DFT results

At the HSE06 level, Co8 Fe5 Ni2 Ru1 (No. 42) (remark: doubtful: it includes the strain energy of another functional's geometry) shows a formation energy of -0.04 eV/atom.
According to sX-LDA, the (010) surface of PtPdTe2Se2 (P21/c) (6.5 Å film) has a calculated smallest direct gap of 0.522 eV.
At the PET-OMAD-S+D3(BJ) (machine-learned potential) level, Al1 Ga1 Mg2 Se3 Te2 (No. 12) shows a shear modulus (Hill average) of 17.03 GPa, a Young's modulus (Hill average) of 45.34 GPa, a highest zone-centre vibration of the computed cell of 370.0 cm⁻¹, an energy of mixing from Mg2Ga2Te2Se3 and Mg2Al2Te2Se3 in the P-3m1 structure of -0.971 meV/atom and a Poisson's ratio (Hill average) of 0.331.
According to r2SCAN+SOC, Ba3 Ca1 Mg2 (No. 123) has a formation energy of -0.03 eV/atom.